cubic Li2CuAs (space group Fm-3m) (at the lattice parameters of Li2CuSb) was studied in PBEsol, where its density of states within about 0.2 eV of the Fermi energy equals 0.337 states/eV per atom, its mean Fermi velocity ⟨vF⟩ equals 5.321 10⁵ m/s, its elastic modulus C11 equals 9.76 GPa, its elastic modulus C12 equals 37.80 GPa and its elastic modulus C44 equals 44.08 GPa. hexagonal Ta2RuN3 (space group P-6) was studied in revPBE, where its density of states within about 0.2 eV of the Fermi energy equals 0.704 states/eV per atom. rhombohedral Zr2Ta3 (space group R-3m) was studied in PBEsol, where its density of states within about 0.2 eV of the Fermi energy equals 1.640 states/eV per atom. cubic ZrSi (space group F-43m) (external pressure of 12 GPa) was studied in PBE, where its density of states within about 0.2 eV of the Fermi energy equals 0.657 states/eV per atom. trigonal AlWCO (space group P3m1) was studied in r²SCAN, where its density of states within about 0.2 eV of the Fermi energy equals 0.409 states/eV per atom and its mean Fermi velocity ⟨vF⟩ equals 3.368 10⁵ m/s. tetragonal Al2Cu (space group P4/mmm) was studied in WC, where its density of states within about 0.2 eV of the Fermi energy equals 0.296 states/eV per atom and its mean Fermi velocity ⟨vF⟩ equals 10.20 10⁵ m/s. Within TPSS, tetragonal ZrTa (space group P4/mmm) is found to have a density of states within about 0.2 eV of the Fermi energy of 1.515 states/eV per atom and a mean Fermi velocity ⟨vF⟩ of 4.239 10⁵ m/s. Within PBEsol, PtZnGa2 (space group P-3m1) is found to have a density of states within about 0.2 eV of the Fermi energy of 0.461 states/eV per atom and a mean Fermi velocity ⟨vF⟩ of 8.266 10⁵ m/s.